Simulation summary

formula	case	theory	remark	ionization potential (IP) [eV]
SnGeBi₄Se₈	freestanding sheet	BLYP+D3(BJ)	doubtful	5.42
ordered SnSe₀.₅Te₀.₅	freestanding sheet, biaxially strained in plane by -2.4%	r²SCAN-L	-	3.80